{"formula": "PbZn2Se2Te", "sg": "P3m1", "xc": "LDA", "electron band mass [mₑ]": 0.67}
{"formula": "Cd2BiPSe6", "sg": "Cmc21", "xc": "PBEsol", "electron band mass [mₑ]": 0.70}
{"formula": "C9H6FNO3S", "sg": "P-1", "xc": "HSE06+D3", "electron band mass [mₑ]": 3.29}
{"formula": "GeSn2Zn3O6", "sg": "P4mm", "case": "under 3 GPa pressure", "xc": "r2SCAN+rVV10", "electron band mass [mₑ]": 1.39}
{"formula": "MgB2SiN4", "sg": "I-42m", "xc": "PBEsol", "electron band mass [mₑ]": 0.45}
{"formula": "GeSi6C7", "sg": "Imm2", "xc": "r2SCAN", "remark": "doubtful", "electron band mass [mₑ]": 0.29}
{"formula": "Li6PO5Br", "sg": "F-43m", "case": "+0.5% biaxial strain in the (001) plane", "xc": "r2SCAN", "electron band mass [mₑ]": 0.56}
{"formula": "BaSbO3", "sg": "C2/m", "case": "+0.75% axial strain in the [001] direction", "xc": "PBEsol", "remark": "doubtful", "electron band mass [mₑ]": 0.27}
{"formula": "Cs3K2AuBi2", "sg": "R-3m", "case": "+3.6% shear strain between [0001] and [11-20]", "xc": "PBEsol", "electron band mass [mₑ]": 0.15}
{"formula": "Bi2CN2O2", "sg": "P-3m1", "xc": "PBEsol", "electron band mass [mₑ]": 0.67}
{"formula": "PbCd2SeTe2", "sg": "P3m1", "case": "under 1 GPa pressure", "xc": "r2SCAN", "remark": "doubtful", "electron band mass [mₑ]": 0.69}
{"formula": "InGa3Al4As8", "sg": "C2", "xc": "PBEsol", "electron band mass [mₑ]": 0.07}